CsMgAs (No. 129) by HSE06 hybrid DFT → calculated band-gap energy 1.83 eV
Ba4ZnO (Cmcm), (110) surface by r2SCAN meta-GGA → work function φ 2.30 eV
Ga4SnSe7 (Pc) by the study of doping limits (r²SCAN+rVV10, against HSE06's band edges) → n-type Fermi-level pinning position below the conduction band edge 0.57 eV, p-type Fermi level limit above Ev 0.49 eV
Mg9(CN2)7(OH)2F2 (No. 164) by HSE06 hybrid DFT → calculated Eg^dir 1.37 eV
Ni3Pd2Ga10 (No. 166) by r2SCAN meta-GGA → magnetization M 0.00 μB/atom
Ca2TeS (No. 166) by r²SCAN+rVV10 → magnetization M 0.00 μB/atom
Ca2TeSe (P63/mmc) by r²SCAN+rVV10 → theoretical density 4.10 g/cc, cohesion energy 4.47 eV/atom
Ge8Se7S (Cc), (001) surface by r²SCAN+rVV10 → surface energy per unit area 0.21 J/m²